Simulation summary

We ran DFT-LDA on Al2 Co1 Cu1 (space group Cmme) and found that its electronic DOS in a window of about ±0.4 eV centered on the Fermi energy is 0.154 states/eV per atom.
We ran DFT-LDA on the neutral P_Al defect (site 3 of 5) in Al5 Ga1 In1 P7 (space group R3m) (42-atom cell, chemical potentials of the pure elements) (remark: doubtful: it includes the strain energy of another functional's geometry) and found that its formation energy is 2.9 eV.
When the Ge_In defect (11-fold site) in Ca1 In5 Pt1 (space group P4/mmm) (sublattice concentration 1/20) is calculated with MACE-MPA-0 (machine-learned potential), the ΔE_sub is 0.3 eV.
When Ag1 Au2 Ga2 Sc1 (space group P-3m1) is calculated with PET-OMAD-S (machine-learned potential) (remark: without LO-TO splitting), the highest optical phonon frequency at Γ is 207 cm-1.
When the neutral V_Mn defect in Cl6 Mg1 Mn2 (space group C2/m) (36-atom cell, chemical potentials of the pure elements) is calculated with r2SCAN meta-GGA (remark: not the ground state; doubtful: it includes the strain energy of another functional's geometry), the formation energy is 4.4 eV.
When the (0001) surface plane of Mg4 Pt3 (space group R-3m) (7.1 Å thick film) is calculated with GGA-PBEsol, the surface formation energy is 1.0 J m-2.
We ran r2SCAN+SOC on the Si_Ge defect (site 1 of 3) in As1 Cu4 Ge3 La2 (space group P4mm) (sublattice concentration 1/9) (remark: doubtful: it includes the strain energy of another functional's geometry) and found that its ΔE_sub is -0.1 eV.
We ran vdW-DF2 on the Ta_Zn defect in hexagonal zinc selenide (6.25% Ta substitution) (remark: doubtful: the moment doesn't fit the electron count, so bands are partly filled on this k-mesh) and found that its total magnetization of the cell is 2.037 μB and its largest atomic spin magnetic moment is 1.156 μB.
When Ag2 Cu4 Ni1 (space group Cm) is calculated with BLYP, the electronic DOS in a window of about ±0.4 eV centered on the Fermi energy is 0.435 states/eV per atom.
When the (110) surface plane of Au1 Ba2 P1 (space group Fm-3m) (11.0 Å thick film) is calculated with DFT-LDA, the computed minimum direct band gap is 0.727 eV.
When Ba3 Mn1 N3 (space group P6₃/m) is calculated with GGA-PBEsol, the enthalpy of formation is -0.8 eV per atom.
When the (100) surface of MgZn2S2Se (space group Imm2) (5.8 Å film) is calculated with GGA-PBEsol, the surface formation energy is 0.5 J m-2.